First-principles data

Co2PdTa4Se12 (C2/m) by r2SCAN+rVV10 => V/N 21 Å3/atom